First-principles data

## SiC (F-43m), recoiling C atom, bonded to 4 Si, 184-atom cell at 0 K, kicked along [-0.2 -1 -0.57], 29° from pointing at a bonded neighbour, on a line that passes 0.9 Å from the Si atom 1.6 Å ahead
r²SCAN molecular dynamics results
peak displacement of the struck atom (11.9 eV recoil): 1.03 Å
peak displacement of the struck atom (17.2 eV recoil): 1.76 Å
peak displacement of the struck atom (20.6 eV recoil): 2.70 Å
peak displacement of the struck atom (24.8 eV recoil): 2.95 Å
peak displacement of the struck atom (29.7 eV recoil): 3.03 Å
peak displacement of the struck atom (32.6 eV recoil): 2.77 Å

## Mo1 S2, Mo primary knock-on atom (PKA), 2H polytype, bonded to 6 S, 150-atom supercell at 0 K, r2SCAN+rVV10 lattice, recoil along [-1 0.73 0.27 -0.02], 55° off a bond direction, passing 0.8 Å from the Mo atom 3.1 Å ahead
r²SCAN molecular dynamics results
peak displacement of the struck atom (29.7 eV recoil): 2.29 Å
peak displacement of the struck atom (35.7 eV recoil): 2.70 Å
peak displacement of the struck atom (39.1 eV recoil): 3.00 Å
peak displacement of the struck atom (42.8 eV recoil): 4.25 Å